1. shorted capacitor of tetragonal (P42/nmc) ZrO2 (100) between O-ended RuO2(100) electrodes, 8 cation planes thick, clamped to the polar phase's lattice, pseudocubic indices, fourfold axis in the plane along the polar phase's long axis, rutile RuO2 strained to fit the film, single domain: RPBE on r2SCAN+rVV10 geometries (remark: not checked against measurements; an electrode reconstructed; an interface reacted; an electrode reconstructed in the reference capacitor; the film didn't stay polar in the reference capacitor) energy relative to the same capacitor with a film that started polar -8 meV per formula unit